Computed values

Within r2SCAN+D4, the (001) facet of orthorhombic BaCu₂S₂ [Pnma] (slab thickness = 20.4 Å) is found to have a calculated E_g^dir of 1.165 eV. Experimentally, bulk BaCu2S2 (α, Pnma) has a band gap of 2.3 eV.

Within HSE06, the (010) surface of K2CdO2 [Pbcn] (6.1 Å film) is found to have a specific surface energy of 0.64 J m-2.

tetragonal ScAgSe₂ [P-42₁m] was studied in PBEsol, where its calculated energy band gap equals 0.59 eV.

Within HISS, a neutral Geᵢ center in rhombohedral SnGe₅Si₈ [R3m] (periodic cell with 42 atoms) is found to have a density of states within about 0.4 eV of the Fermi energy of 0.091 states/eV per atom.

Within PBEsol+DMFT, Ni substituting for Mo in 2H-MoSe2 [P63/mmc] (1 in 8) is found to have a largest screened d-shell local moment in the paramagnetic phase of 0.171 μ_B and a max. instantaneous d moment of 1.783 μ_B.

tetragonal Y₅GaAl₄ [P4/mmm] was studied in r2SCAN+SOC (remark: doubtful: it includes the strain energy of another functional's geometry), where its E_form equals -0.50 eV per atom.

An atomically thin sheet of orthorhombic TaPdTe₅ [Cmcm] (1L) was studied in rev-vdW-DF2, where its density of states within about 0.2 eV of the Fermi energy equals 0.374 states/eV per atom.

rhombohedral barium hexafluoroplumbate(IV) [R-3m] was studied in HISS, where its calculated largest E_g near the Fermi energy equals 6.461 eV and its calculated highest occupied to lowest unoccupied eigenvalue gap equals 6.461 eV.